* KTl2Br3 (space group Immm): PET-OMat-S (machine-learned potential) volume per atom 38.5 Å^3/atom
* AlCoCuNi(1 1 0) surface (space group F-43m, cubic), t_film = 4.0 Å: DFT-PBEsol density of states within about 0.2 eV of the Fermi energy 1.217 states/eV per atom, spin polarization near EF -62.33 %, maximum spin magnetic moment on a single atom 1.146 Bohr magnetons
* CaCl4CsRb(1 0 0) surface (space group I4mm, tetragonal), t_film = 10.6 Å: DFT-PBEsol E_vac − E_CBM 1.34 eV
* BeZn2S3 (space group Imm2), (010) surface, 11.0 Å film: DFT (LDA) (remark: doubtful: it includes the strain energy of another functional's geometry) specific surface energy 0.68 J/m2
* AlCo2(1 0 0) surface (space group Cmmm, orthorhombic), t_film = 4.0 Å: DFT-PBEsol workfunction 4.85 eV
* CuNiZr4 (space group P4/mcc, tetragonal), neutral V(Cu) center, simulation box of 24 atoms: r²SCAN+SOC density of states within about 0.4 eV of the Fermi energy 1.108 states/eV per atom
* LaMn2BSi2 (space group P4/mmm), N substituting for B, 1 in 4: DFT-PBEsol ΔE_sub -0.61 eV
* Ag2CaF8Zn(0 1 0) surface (space group C2/m, monoclinic), t_film = 6.9 Å: hybrid DFT (HSE06) IP 8.70 eV
* NbPt9Zn2 (space group P4/mmm, tetragonal), neutral V(Pt) center (site 4 of 4), 24-atom supercell, referenced to the pure elements: r²SCAN+SOC (remark: doubtful: it includes the strain energy of another functional's geometry) energy of formation 1.64 eV
* Bi2MnO8Pd3 (space group P-1, triclinic), Cd(Bi) center, 1 of 4 replaced: PBEsol+DMFT largest persistent d-electron local moment in the paramagnet 2.954 Bohr magnetons, largest equal-time local magnetic moment of any d shell 3.138 Bohr magnetons
* WNi3Zn2 (space group P4/mmm), (101) surface, 7.7 Å film: DFT-PBEsol workfunction 4.53 eV
* W3CoB3 (space group Cmcm): HISS density of states within about 0.4 eV of the Fermi energy 0.288 states/eV per atom
* F6Mg2Sr(11-20) surface (space group P-31m, trigonal), t_film = 10.5 Å: hybrid DFT (HSE06) E_vac − E_CBM 1.71 eV
* Mo2Se8TaW (space group Imm2, orthorhombic), Al(Mo) center, 1 of 4 replaced: r²SCAN+D3(BJ) lattice constant a 3.377 Å, cell parameter along the b axis 25.69 Å, lattice parameter c 5.852 Å, mean dopant–neighbour distance over the 6 closest atoms 2.545 Å, ΔV/V (per-atom volumes) 1.596 %
* GaInO2(10-10) surface (space group R-3m, rhombohedral), t_film = 3.5 Å: DFT-PBEsol specific surface energy 1.11 J/m2
* Br6CrMgRb, (11-20)-oriented slab, approx. thickness 10 Å, I instead of the outermost Br: hybrid DFT (HSE06) calculated energy band gap 1.80 eV
* F6GeLiRb (space group P312, trigonal): DFT-PBEsol formation enthalpy -2.77 eV/atom
* CuGe2LaNi (space group Cmme, orthorhombic), Al(Ge) center (5-fold site), 1 of 12 replaced: r²SCAN+SOC density of states within about 0.4 eV of the Fermi energy 0.431 states/eV per atom
* Li2Na2P2Sr(11-20) surface (space group R-3m, rhombohedral), t_film = 11.1 Å: hybrid DFT (HSE06) IP 3.88 eV
* AuAg2In2 (space group Fmm2): WC density of states within about 0.4 eV of the Fermi energy 0.301 states/eV per atom
* BaCr2K2O8 (space group R-3m, rhombohedral): hybrid DFT (HSE06) calculated maximum bandgap in the neighbourhood of the Fermi energy 4.482 eV, calculated highest occupied to lowest unoccupied eigenvalue gap 4.482 eV
* Ag2SbSeTe2(0 1 0) surface (space group Cmc2_1, orthorhombic), t_film = 10.8 Å: TM (remark: doubtful: it includes the strain energy of another functional's geometry) specific surface energy 0.07 J/m2
* AgCuScY (space group P4mm, tetragonal), neutral Ag(Y) center, simulation box of 32 atoms: SG4 density of states within about 0.4 eV of the Fermi energy 0.803 states/eV per atom
* AlAs3Ga3Sb (space group R3m, rhombohedral), neutral V(Sb) center (next to 3 Al and 1 Ga), 48-atom supercell, referenced to the pure elements: GAM (remark: doubtful: it includes the strain energy of another functional's geometry) energy of formation 1.55 eV
* Al4Zr2C5 (space group R-3m), N substituting for C (next to 5 Al), 1 in 15: hybrid DFT (HSE06) density of states within about 0.4 eV of the Fermi energy 0.065 states/eV per atom
* IrLi2Si3(10-10) surface (space group P6_3/mmc, hexagonal), t_film = 12.9 Å: DFT (r2SCAN) mean nearest-neighbor separation 2.519 Å, film thickness (nucleus to nucleus) 11.55 Å, smallest interatomic separation 2.368 Å
* lithium aluminum disulfide (space group I-42d, tetragonal): BEEF-vdW volume per atom 20.0 Å^3/atom
* magnesium cyanamide (space group R-3m, rhombohedral), Sn(Mg) center, 1 of 8 replaced: DSH calculated maximum bandgap in the neighbourhood of the Fermi energy 4.123 eV, calculated highest occupied to lowest unoccupied eigenvalue gap 4.123 eV
* CaP2Pd4(0 0 1) surface (space group P4_2/mnm, tetragonal), t_film = 5.5 Å: DFT (r2SCAN) mean nearest-neighbor separation 2.452 Å, film thickness (nucleus to nucleus) 3.889 Å, smallest interatomic separation 2.356 Å
* niobium diarsenide (space group C2/m, monoclinic), Cr(Nb) center, 16.7% Cr-doped: DFT (r2SCAN) maximum spin magnetic moment on a single atom 2.299 Bohr magnetons
* CoFe13Ir2 (space group P4/mmm, tetragonal): PET-OMat-S (machine-learned potential) volume per atom 12.1 Å^3/atom
* Ag2Cr2MnS6 (space group C2/m, monoclinic): WC (remark: doubtful: the gap is so narrow that the bands may be inverted) harmonic mean of the directional hole effective masses 2.725 m₀